First-principles data

[DFT-r2SCAN] BaSr5As3 [P-1]: enthalpy of formation = -1.11 eV atom⁻¹
[r²SCAN+U+rVV10] CoSnF7 [P-1]: enthalpy of formation = -2.40 eV atom⁻¹
[r²SCAN+rVV10] Ni3InP5 [Pmn2_1, No. 31]: enthalpy of formation = -0.41 eV atom⁻¹
[DFT-r2SCAN] RaSnWO6 [Pnma, No. 62]: enthalpy of formation = -2.40 eV atom⁻¹
[r²SCAN+U+rVV10] Mn(O2)(SO4)·7H2O [P-1, No. 2]: enthalpy of formation = -1.14 eV atom⁻¹
[revTPSS] Y4Rh7Ge6 [Im-3m]: enthalpy of formation = -1.01 eV atom⁻¹
[DFT-r2SCAN] PtGeO3 [Pm]: enthalpy of formation = -1.23 eV atom⁻¹
[r²SCAN+U+rVV10] Ta2MoO7 [C2/c, No. 15]: enthalpy of formation = -2.83 eV atom⁻¹